## 2H-MoS2 (space group P63/mmc) doped with 2.3×10²¹ cm⁻³ zirconium occupying 12.5% of the molybdenum sites, bulk layered host at its undoped r2SCAN+rVV10 lattice constants, regularly spaced neutral dopants, without spin-orbit effects
TASK on r²SCAN+rVV10 geometries results
remark: not checked against measurements
dopant scattering potential for holes (rms matrix element times cell volume, between states 1.14 Å⁻¹ apart and 0.90 eV from the band edge): 91 eV Å³

## InAlP2 (P-4m2) doped with cadmium to 3.4×10²⁰ cm⁻³ (3.12% of the indium sites), ordered alloy supercell, periodic charge-neutral doping, pristine r2SCAN lattice constants, SOC not included
TASK on r²SCAN geometries results
remark: not checked against measurements
dopant scattering potential for holes (rms matrix element times cell volume, between states 0.48 Å⁻¹ apart and 0.17 eV from the band edge): 210 eV Å³

## GaSb (F-43m) with Mg on 3.12% of the Ga sites (5.5×10²⁰ cm⁻³), periodic array of neutral dopants, at the undoped r2SCAN+rVV10 lattice, no spin-orbit coupling
TASK on r²SCAN geometries results
remark: not checked against measurements
dopant scattering potential for holes (rms matrix element times cell volume, between states 0.52 Å⁻¹ apart and 0.30 eV from the band edge): 51 eV Å³

## C-doped AlSb (F-43m, 6.25% of Sb sites substituted, 1.1×10²¹ cm⁻³), periodically repeated neutral impurity, at the pure host's r2SCAN+rVV10 lattice constants, SOC not included
r2SCAN results
remark: not checked against measurements
dopant scattering potential for holes (rms matrix element times cell volume, between states 0.72 Å⁻¹ apart and 0.22 eV from the band edge): 140 eV Å³

## ZnTe (space group F-43m) doped with 5.6×10²⁰ cm⁻³ Na occupying 3.12% of the Zn sublattice, periodically repeated neutral impurity, at the pure host's r2SCAN+rVV10 lattice constants, SOC not included
LAK on r²SCAN geometries results
remark: not checked against measurements
dopant scattering potential for holes (rms matrix element times cell volume, between states 0.52 Å⁻¹ apart and 0.21 eV from the band edge): 62 eV Å³

## InSb (F-43m) with Cd on 1.56% of the In sites (2.3×10²⁰ cm⁻³), periodic array of neutral dopants, at the undoped r2SCAN+rVV10 lattice, no spin-orbit coupling
r2SCAN results
remark: not checked against measurements
dopant scattering potential for holes (rms matrix element times cell volume, between states 0.42 Å⁻¹ apart and 0.18 eV from the band edge): 57 eV Å³

## InSb (space group F-43m) doped with 4.5×10²⁰ cm⁻³ C occupying 3.12% of the Sb sublattice, periodically repeated neutral impurity, at the pure host's r2SCAN+rVV10 lattice constants, SOC not included
TASK on r²SCAN geometries results
remark: not checked against measurements
dopant scattering potential for holes (rms matrix element times cell volume, between states 0.48 Å⁻¹ apart and 0.25 eV from the band edge): 88 eV Å³

## InAlP2 (P-4m2) doped with magnesium to 6.8×10²⁰ cm⁻³ (6.25% of the aluminum sites), ordered alloy supercell, periodic charge-neutral doping, pristine r2SCAN lattice constants, SOC not included
r2SCAN results
remark: not checked against measurements
dopant scattering potential for holes (rms matrix element times cell volume, between states 0.55 Å⁻¹ apart and 0.19 eV from the band edge): 37 eV Å³

## GaAlAs2 (P-4m2) doped with beryllium to 6.8×10²⁰ cm⁻³ (6.25% of the aluminum sites), ordered alloy supercell, periodic charge-neutral doping, pristine r2SCAN lattice constants, SOC not included
TASK on r²SCAN geometries results
remark: not checked against measurements
dopant scattering potential for holes (rms matrix element times cell volume, between states 0.55 Å⁻¹ apart and 0.21 eV from the band edge): 9 eV Å³

## γ-InSe (R3m) with P on 6.25% of the Se sites (1.1×10²¹ cm⁻³), bulk layered crystal, periodic array of neutral dopants, site beside 3 In (in its layer's lower half, along z), at the undoped r2SCAN+rVV10 lattice, site symmetry 3m, no spin-orbit coupling
r²SCAN on r²SCAN+rVV10 geometries results
remark: not checked against measurements; another form is close in energy, and other methods may prefer it
dopant scattering potential for holes (rms matrix element times cell volume, between states 0.37 Å⁻¹ apart and 0.61 eV from the band edge): 210 eV Å³

## Cu-doped ZnTe (F-43m, 6.25% of Zn sites substituted, 1.1×10²¹ cm⁻³), periodically repeated neutral impurity, at the pure host's r2SCAN+rVV10 lattice constants, SOC not included
HSE06 on r²SCAN geometries results
remark: not checked against measurements
dopant scattering potential for holes (rms matrix element times cell volume, between states 0.73 Å⁻¹ apart and 0.23 eV from the band edge): 110 eV Å³

## GaSb (space group F-43m) doped with 2.7×10²⁰ cm⁻³ Mg occupying 1.56% of the Ga sublattice, periodically repeated neutral impurity, at the pure host's r2SCAN+rVV10 lattice constants, SOC not included
TASK on r²SCAN geometries results
remark: not checked against measurements
dopant scattering potential for holes (rms matrix element times cell volume, between states 0.45 Å⁻¹ apart and 0.22 eV from the band edge): 40 eV Å³

## Si_N-doped cubic BN (F-43m) at 1.56% N-site occupancy (1.3×10^21 cm^-3), without spin-orbit coupling, r2SCAN cell size and shape kept as before doping, periodically spaced neutral dopants, local point group 3m
TASK on r²SCAN geometries results
remark: not checked against measurements; another form is close in energy, and other methods may prefer it
dopant scattering potential for holes (rms matrix element times cell volume, between states 0.75 Å⁻¹ apart and 0.30 eV from the band edge): 16 eV Å³

## Ge-doped GaP (F-43m, 6.25% of P sites substituted, 1.5×10²¹ cm⁻³), neutral dopants in a periodic supercell, undoped r2SCAN lattice parameters, without SOC
r2SCAN results
remark: not checked against measurements
dopant scattering potential for holes (rms matrix element times cell volume, between states 0.81 Å⁻¹ apart and 0.29 eV from the band edge): 140 eV Å³

## InSb (space group F-43m) doped with 4.5×10²⁰ cm⁻³ Ca occupying 3.12% of the In sublattice, periodically repeated neutral impurity, at the pure host's r2SCAN+rVV10 lattice constants, SOC not included
r2SCAN results
remark: not checked against measurements
dopant scattering potential for holes (rms matrix element times cell volume, between states 0.48 Å⁻¹ apart and 0.25 eV from the band edge): 53 eV Å³